First-principles data

rev-vdW-DF2 gives orthorhombic SbAs₃ (Fdd2) an atomic volume of 24.1 Å³/atom.
r2SCAN gives the (010) surface plane of monoclinic ordered Cd₀.₂Hg₀.₈S (Cm) (4.2 Å thick) a CBM depth below vacuum of 4.21 eV.
r2SCAN gives the (010) surface plane of orthorhombic Pd₅Ni₄ (Immm) (8.0 Å thick) a magnetic moment per atom of 0.61 μB/atom.
sX-LDA gives the (100) surface of CsAg3Se2 (C2/m) (15.2 Å film) a calculated Eg (direct) of 0.859 eV.
RS-DDH predicts that a Mo dopant on a Gd site (MoGd) in A-Gd₂O₃ (1/12 substitution) (remark: doubtful) has a calculated widest band gap in the vicinity of the Fermi level of 3.750 eV. Experiment gives undoped Gd2O3 (cubic, Ia-3) a band gap of 5.4 eV.
HSE06 gives neutral interstitial H (Hᵢ) in tetragonal TiV₂Cr (P4/mmm) (32-atom cell, chemical potentials of the pure elements) (remark: doubtful: it includes the strain energy of another functional's geometry) an E_form of -0.88 eV.
r2SCAN gives tetragonal Sc₅RuPd₄ (P4/mmm) a unit-cell parameter a of 3.261 angstrom and a length of lattice vector c of 16.47 angstrom.
PET-OMat-S (machine-learned potential) predicts that neutral interstitial S (Sᵢ) in orthorhombic TaNbMo₂S₈ (Pmm2) (24-atom cell, chemical potentials of the pure elements) (remark: doubtful: it includes the strain energy of another functional's geometry) has an E_form of 2.36 eV.